Calculated properties

compound; space group; case; functional; remark; result
one excess Pt atom in organosilicate low-k dielectric (SiCOH) with 1/4 of bridges as CH2; -; charge 0, mean over cells' lowest sites; DFT (r2SCAN); the glass is a bond-switching model; "net atomic charge of Pt from Bader analysis -0.55 e; total magnetization 0.0 Bohr magnetons"
Pt_i in amorphous Si2N2O; -; charge +1, mean over cells' lowest sites; DFT (r2SCAN); "a learned potential made the glass; the guest binds to a flaw of the glass in some cells"; "net atomic charge of Pt from Bader analysis -0.03 e; total magnetization 1 Bohr magnetons"
MoP; No. 187; interstitial Pt (Pt_i) diffusion; DFT (r2SCAN); -; "Bader atomic charge of platinum in the transition-state configuration -0.78 e; local magnetic moment on Pt in the transition state 0 Bohr magnetons; relaxation volume at the saddle point 21.3 Å3; minimum Pt-P distance at the transition state 2.18 angstrom; minimum Pt-Mo distance at the transition state 2.46 angstrom"
Pt_i in amorphous Si3N4; -; charge 0, mean over cells; DFT (r2SCAN); "a learned potential made the glass; the guest binds to a flaw of the glass in some cells"; "QTAIM charge of Pt at the start of migration -0.34 e; initial-state total magnetic moment for migration 0.0 Bohr magnetons; dNN(Pt) in the initial state of migration 2.04 angstrom; distortion energy of the amorphous matrix in the initial state of migration 1.78 eV"